DFT results

r2SCAN run on radium calcium germanide RaCaGe (space group P4/nmm) finished: DOS effective mass m_d* of the conduction band = 0.28 m_0, N_c at room temperature = 3.7e+18 cm⁻³, energy of the next conduction band above the lowest one = 0.62 eV, effective hole mass = 1.0 m_0, valence-band density-of-states effective mass = 1.9 m_0, valence-band effective DOS at room temperature = 6.6e+19 cm⁻³
r2SCAN run on Ba5Eu8Zn4O21 (space group I4/m) finished: minimum Zn–O interatomic distance = 1.98 Å, minimum Eu–O interatomic distance = 2.31 Å, minimum Ba–O interatomic distance = 2.65 Å